According to HSE06-D3(BJ)//r2SCAN+rVV10 with a ωB97M-V cluster correction, the etch step (*N)2(*NH)SiF + HF(g) → (*N)(*NH)SiF2 + *NH (HF breaking the Si-N back bond (to *N)) on β-Si3N4(0001) with 6.0 × 10¹⁴ OH/cm² and 6.0 × 10¹⁴ NH/cm² (A_cell = 1.50 nm²) (remark: r2SCAN+rVV10 missed its lab check on barriers; the saddle may be that of another motion; the surface is metastable, as it has a lower form) has a forward barrier from the adsorbed state of 1.27 eV, a ΔE‡ measured from the separated reactants of 0.80 eV and an activation energy of the reverse reaction of 0.59 eV. At the r2SCAN+rVV10 level, the etch step (*Si)3Si• + XeF2(g) → (*Si)3SiF + XeF(g) (the dangling bond taking F from XeF2) on H-covered Si(111) with one adatom bound to each topmost Si (A_cell = 1.15 nm²) (remark: this method missed its lab check on barriers; no saddle was found; semilocal DFT tends to lower or remove radicals' barriers) shows an activation energy barrier with the start of the path taken as zero of 0.00 eV.